First-principles data

clean Cu(111) single-crystal surface, ordered monolayer of the carboxylic acid C13H26O2 (R-COOH → RCOO* + ½ H2, R = dodecyl), packing density 4.55 molecules/nm², 1 per supercell / rev-vdW-DF2 / count of tail torsion angles in the gauche state 0 per cell / mean molecule–substrate bond count 2 per molecule / average O(molecule)–Cu(surface) bond distance 2.00 Å